- otherwise H-covered Si(110), reaction SiCl3* + H* → SiCl2* + HCl(g) (elimination from an adsorbed fragment; the group's Cl leaves with the other site's H, and its Si atom bonds to that site) at two bonded surface atoms (Ge-SiCl3 and Ge-H), 1.25 nm² cell: transition-state theory on r²SCAN+rVV10 (remark: not checked against measurements; the saddle may be that of another motion) log10 of the rate constant of crossing the barrier in s⁻¹ (400 °C) -5.4, log10 of the rate constant of crossing the barrier in s⁻¹ (600 °C) -0.8, log10 of the rate constant of crossing the barrier in s⁻¹ (800 °C) 2.0, log10 of the rate constant of crossing the barrier in s⁻¹ (1000 °C) 4.0
- a-SiO2 surface, OH coverage 4.1 nm⁻², etch step (*O)2SiF2 + HF(g) + HF(g) → (*O)SiF3 + *OH + HF(g) (HF breaking the Si-O back bond, with a second HF as the proton's relay), one Si at the site coordinated before the step to F at 1.58 and 1.58 Å and O at 1.59 and 1.61 Å, 1.45 nm² simulation cell: transition-state theory on rev-vdW-DF2//r²SCAN+rVV10 (remark: r2SCAN+rVV10 missed its lab check on barriers; one patch of a glass that a learned potential made; one site of one small amorphous model; the reference surface relaxed to a lower form; the surface is metastable, as it has a lower form) log10 of the rate constant of crossing the barrier in s⁻¹ (from the adsorbed state, 25 °C) -1.6, log10 of the rate constant of crossing the barrier in s⁻¹ (from the adsorbed state, 250 °C) 3.8, log10 of the rate constant of crossing the barrier in s⁻¹ (from the adsorbed state, 600 °C) 6.6
- Cl/Si(111), reaction SiCl2(g) + Cl* → SiCl3* (insertion in a surface bond) at a surface Si atom, 1.15 nm² slab cell: transition-state theory on HSE06-D3(BJ)//r²SCAN+rVV10 with a CCSD(T) cluster correction (remark: not checked against measurements) log10 of the rate constant of crossing the barrier in s⁻¹ (from the adsorbed state, 800 °C) 5.6